Simulation summary

According to r2SCAN meta-GGA, Ba1 Ga2 [No. 74] has a nearest neighbours (Ga–Ga) of 2.76 Å and a nearest neighbours (Ba–Ga) of 3.29 Å. At the r²SCAN+rVV10 level, Pm1 Rb1 Se2 [No. 166] shows a formation energy of -2.03 eV/atom. According to r²SCAN+rVV10 shifted to the HSE06 gap, K2S [P63/mmc] has a refractive index at 589 nm (across c) of 1.96 and a refractive index at 589 nm (along c) of 1.93. According to r2SCAN meta-GGA, Ba3 O6 Os1 [No. 2] has a calculated band gap with spin-orbit coupling of 0.00 eV. According to r2SCAN meta-GGA, Ru1 Si2 Y1 [No. 11] has a colour CIELAB (L*) of 70, a colour CIELAB (a*) of -2, a colour CIELAB (b*) of 1 and a colour CIELAB (C*) of 2. At the r²SCAN+rVV10 shifted to the HSE06 gap level, Li1 Na1 Np1 Se3 [No. 11] shows a refractive index at long wavelengths of 2.50, an electronic permittivity of 6.23, a refractive index at 589 nm of 3.04, a birefringence at long wavelengths of 0.221, a birefringence at 589 nm of 0.523 and an onset of direct absorption at 1 per μm of 2.09 eV. According to r2SCAN meta-GGA, Au5 Ca6 Sn1 [No. 71] has a field gradient Vzz (Sn) of -10.2 ×10²¹ V/m² and a field gradient's asymmetry (Sn) of 0.35. At the r2SCAN meta-GGA level, Rh5 Ta3 [No. 65] shows a volume of 15.2 Å³/atom.